We ran SevenNet-l3i5 (machine-learned potential) on triclinic Ca2V2O7 (space group P-1) (+2% biaxial strain in the (001) plane) and found that its strain energy is 4.816 meV atom⁻¹ and its ⟨σ_∥⟩ (tension positive) is 2.724 GPa. We ran MACE-MPA-0 (machine-learned potential) on PtAg3 (space group Pm-3m) (+2% uniaxial strain along [001], other dimensions held) and found that its strain energy is 2.966 meV atom⁻¹ and its uniaxial stress (+ tensile, − compressive) is 2.705 GPa. We ran r2SCAN+rVV10 on CdI2-type SnSe2 (+3.38% shear strain between [11-20] and [0001]) and found that its strain energy is 0.871 meV atom⁻¹ and its shear component of the stress tensor is 0.307 GPa. We ran PET-MAD-S 1.6 (machine-learned potential) on θ-TaN (space group P-6m2) (-1.5% biaxial strain in the (10-10) plane) and found that its strain energy is 9.822 meV atom⁻¹ and its ⟨σ_∥⟩ (tension positive) is -10.31 GPa. When Bi2Ti4O11 (space group C2/m) (+1% uniaxial strain along [010]) is calculated with PET-OMAD-S (machine-learned potential), the strain energy is 0.887 meV atom⁻¹ and the uniaxial stress (+ tensile, − compressive) is 2.417 GPa. When Li2Ga (space group Cmcm) (+2% uniaxial strain along [010]) is calculated with PET-MAD-S 1.6 (machine-learned potential), the strain energy is 0.677 meV atom⁻¹ and the uniaxial stress (+ tensile, − compressive) is 0.667 GPa. We ran LDA on monoclinic CuHg2GaTe3S (space group Cm) (+3.6% biaxial strain in the (001) plane) and found that its strain energy is 11.57 meV atom⁻¹ and its ⟨σ_∥⟩ (tension positive) is 1.800 GPa. We ran SevenNet-0 (machine-learned potential) on rutile VO2 (space group P42/mnm) (+1.5% biaxial strain in the (110) plane) and found that its strain energy is 6.706 meV atom⁻¹ and its ⟨σ_∥⟩ (tension positive) is 5.550 GPa. When tetragonal BeZn3Te4 (space group P-4m2) (-2.4% biaxial strain in the (100) plane) is calculated with r2SCAN, the strain energy is 10.60 meV atom⁻¹ and the ⟨σ_∥⟩ (tension positive) is -2.660 GPa. When rhombohedral Ga3AlN3P (space group R3m) (+1% biaxial strain in the (0001) plane) is calculated with MACE-MPA-0 (machine-learned potential), the strain energy is 1.980 meV atom⁻¹ and the ⟨σ_∥⟩ (tension positive) is 2.322 GPa. When monoclinic Ca2InSbO6 (space group C2/m) (+1.6% biaxial strain in the (100) plane) is calculated with MACE-MPA-0 (machine-learned potential), the strain energy is 5.484 meV atom⁻¹ and the ⟨σ_∥⟩ (tension positive) is 4.105 GPa. We ran PBEsol on high-temperature Ru2Ge3 (+1.5% biaxial strain in the (001) plane) and found that its strain energy is 6.954 meV atom⁻¹ and its ⟨σ_∥⟩ (tension positive) is 4.843 GPa.